First-principles data

Q: What does rev-vdW-DF2 give for the band of the O-H stretch of weakly hydrogen-bonded OH bonded to Si (one mode per cell) at the reacting site before the step O-SiMe3* + SiH2Cl2 → O-SiH2Cl* + SiMe3Cl (earlier: SiMe3(NMe2) binds at O-H and loses NMe2 as HNMe2) on hydroxylated α-cristobalite SiO$_{2}$(101) (single silanols, 4.9 OH/nm²) (slab model with a cell area of 1.6 nm²)?
A: The avg. bond length (stretching bonds) is 0.981 angstrom.

Task: estimate the HSE06 on r²SCAN geometries result for an O atom (neighbours Zn at 1.98 Å (which has 4 O), Ga at 2.01 Å (5 O), In at 2.14 Å (5 O), In at 2.37 Å (4 O); 2.31 Å from the defect) at an O vacancy with one H 4.0 Å away (charge -1; as H on metal; the missing O was bonded to 2 In and 2 Zn; the metals nearest to the vacant site are In at 1.3 Å, In at 1.7 Å, In at 2.8 Å, Zn at 3.8 Å and Ga at 3.8 Å) in a-In–Ga–Zn–O with cation ratio In:Ga:Zn = 3:1:2 (remark: such values missed their lab check; a learned potential made the glass; metals trap two of the electrons, and in HSE06 such forms are almost never as stable as charge +1).
Answer: C_Q(¹⁷O) -2.12 MHz and electric-field-gradient (EFG) asymmetry η 0.36